Compound  Symmetry  Functional  Result
orthorhombic CsLiMo$_{3}$O$_{10}$  Pnma, orthorhombic  DFT-r2SCAN  calculated direct band gap 3.28 eV
monoclinic ordered Cs$_{0.4}$Rb$_{0.6}$F  C2/m, monoclinic  DFT-r2SCAN  calculated direct band gap 6.02 eV
Tl2CoCl4  P21/m  DFT-HSE06  calculated direct band gap 4.07 eV; calculated E$_{gap}$ with SO coupling 3.99 eV
rhombohedral Na$_{2}$TlAcBr$_{6}$  R3, rhombohedral  DFT-HSE06  calculated direct band gap 4.98 eV; calculated E$_{gap}$ with SO coupling 4.64 eV; calculated smallest same-k valence-to-conduction gap with SOC 4.64 eV